First-principles data

| crystal | space group | case | theory | result |
|---|---|---|---|---|
| Mg5Cd2O7 | #12 | (001) in-plane biaxial strain of -3% | PET-OMat-S (machine-learned potential) | elastic strain energy 17.89 meV per atom; mean biaxial stress (tension positive) -9.151 GPa |
| rutile GeO2 | P42/mnm | +1.5% biaxial strain in the (001) plane | PBE | elastic strain energy 3.569 meV per atom; mean biaxial stress (tension positive) 4.180 GPa |
| Ge3Si | #166 | shear strain of +3% between the [11-20] and [1-100] directions | PBE | elastic strain energy 3.511 meV per atom; shear stress 1.635 GPa |
| SrTiO3 (strontium titanium oxide) | #38 | under uniaxial strain of +3% in the [001] direction | PBEsol | elastic strain energy 6.675 meV per atom; uniaxial normal stress (compression negative) 5.748 GPa |
| NiZnSn8 | C222 | -0.75% biaxial strain in the (100) plane | PET-MAD-S 1.6 (machine-learned potential) | elastic strain energy 0.623 meV per atom; mean biaxial stress (tension positive) -0.543 GPa |
| NaTl-type lithium aluminide | - | +1.5% biaxial strain parallel to (001), zero out-of-plane strain | SevenNet-l3i5 (machine-learned potential) | elastic strain energy 1.972 meV per atom; mean biaxial stress (tension positive) 1.275 GPa |
| Ni3Cu3Sn2 | #38 | (001) in-plane biaxial strain of +3.6% | MACE-MPA-0 (machine-learned potential) | elastic strain energy 18.92 meV per atom; mean biaxial stress (tension positive) 5.807 GPa |
| HfZrN2 | #164 | under uniaxial strain of +0.75% in the [11-20] direction | MACE-MPA-0 (machine-learned potential) | elastic strain energy 0.825 meV per atom; uniaxial normal stress (compression negative) 2.939 GPa |
| Fe2S3O12 | R-3 | -1% biaxial strain in the (0001) plane | MACE-MPA-0 (machine-learned potential) | elastic strain energy 0.617 meV per atom; mean biaxial stress (tension positive) -0.713 GPa |
| Zn8S7Te | P3m1 | +1.2% uniaxial strain along [11-20] | PBEsol | elastic strain energy 0.729 meV per atom; uniaxial normal stress (compression negative) 1.060 GPa |
| Ga2AlP3 | Cc | +2.25% uniaxial strain along [001], other dimensions held | SevenNet-0 (machine-learned potential) | elastic strain energy 3.915 meV per atom; uniaxial normal stress (compression negative) 2.674 GPa |
| BaCo2Bi2O | #123 | (001) in-plane biaxial strain of -0.75% | MACE-MPA-0 (machine-learned potential) | elastic strain energy 0.826 meV per atom; mean biaxial stress (tension positive) -0.714 GPa |
| Hf3ZrO8 | Amm2 | +1% uniaxial strain along [001] | MACE-MPA-0 (machine-learned potential) | elastic strain energy 0.883 meV per atom; uniaxial normal stress (compression negative) 2.440 GPa |
| In4P3As | #38 | under uniaxial strain of -1% in the [001] direction | MACE-MPA-0 (machine-learned potential) | elastic strain energy 0.386 meV per atom; uniaxial normal stress (compression negative) -0.439 GPa |
| Co2P | Fm-3m | +2.25% biaxial strain in the (001) plane, other dimensions held | PET-OMat-S (machine-learned potential) | elastic strain energy 18.91 meV per atom; mean biaxial stress (tension positive) 10.96 GPa |
| LiScTe4 | #14 | shear strain of +0.75% between the [010] and [001] directions | LDA | elastic strain energy 0.061 meV per atom; shear stress 0.109 GPa |